InAl3PSb3 (R3m, no. 160) by mBEEF → average volume per atom 28.2 Å^3/atom
GeSc2SeTe3 (R3m, no. 160) by r2SCAN+rVV10 → average volume per atom 28.6 Å^3/atom
BaCaCd2Ag2 (P-3m1, no. 164) by PET-OMAD-S (machine-learned potential) → average volume per atom 27.0 Å^3/atom
K3BiSe4 (Cmmm, no. 65) by HSEsol → average volume per atom 30.3 Å^3/atom
TiSnS2Se2 (P-3m1, no. 164) by DFT (LDA) → average volume per atom 21.2 Å^3/atom
Al6P5As (P3m1), at 1 GPa by DFT-PBEsol → average volume per atom 20.7 Å^3/atom
Ba6Co2NiGe3 (Cm, no. 8) by HSEsol (remark: doubtful) → average volume per atom 37.3 Å^3/atom
BaPdSnSi2 (I4mm, no. 107) by OFR2 → average volume per atom 22.0 Å^3/atom